[r2SCAN+rVV10 shifted to the HSE06 gap] LiCs2As (space group No. 63): long-wavelength refractive index = 2.48, clamped-ion dielectric permittivity ε(∞) = 6.16, RI at 589 nm = 3.25, long-wavelength refractive-index anisotropy = 0.063, optical anisotropy Δn (589 nm) = 0.295, photon energy at which the direct absorption coefficient reaches 1 μm⁻¹ = 1.96 eV
[DFT-r2SCAN] AlOsCoTi (space group No. 216): d_NN(Co–Al) = 2.57 Å, d_NN(Ti–Co) = 2.57 Å, d_NN(Ti–Os) = 2.57 Å
[DFT-r2SCAN] Sn2Ti4CO (space group No. 164): formation energy from the elements = -1.09 eV/atom
[DFT-r2SCAN] CoPdZn2 (space group P4/mmm): mean Bader basin volume V_Bader of Co = 12.7 Å³, mean Bader basin volume V_Bader of Pd = 16.3 Å³, mean Bader basin volume V_Bader of Zn = 11.7 Å³
[r2SCAN+rVV10] C16H10Cl2N2O4 (space group P21/c): EFG V_zz (N) = 2.00 ×10²¹ V/m², N quadrupolar asymmetry parameter η_Q = 0.99, N quadrupolar coupling constant C_Q (absolute value) = 0.988 MHz, maximum nitrogen nuclear quadrupole resonance (NQR) frequency = 0.985 MHz, EFG V_zz (Cl) = 34.2 ×10²¹ V/m², Cl quadrupolar asymmetry parameter η_Q = 0.07
[DFT-r2SCAN] trigonal ZrLi2F6: E above hull = 0.0 meV atom⁻¹, E_coh = 5.26 eV/atom, density ρ = 3.69 g cm⁻³
[DFT-r2SCAN] NiTi3Hf3Sb2 (space group No. 189): EFG V_zz (Sb) = -1.69 ×10²¹ V/m², Sb quadrupolar asymmetry parameter η_Q = 0.16, Sb quadrupolar coupling constant C_Q (absolute value) = 22.2 MHz, maximum antimony nuclear quadrupole resonance (NQR) frequency = 6.61 MHz
[DFT-r2SCAN] TlAtO3 (space group No. 160): Tl 6s orbital occupancy per atom = 1.9, thallium 6s band centre (filled states only, valence band top at zero) = -3.06 eV, Tl 6p orbital occupancy per atom = 0.5, thallium 6p band centre (filled states only, valence band top at zero) = -2.79 eV, At 6p orbital occupancy per atom = 2.0, astatine 6p band centre (filled states only, valence band top at zero) = -5.29 eV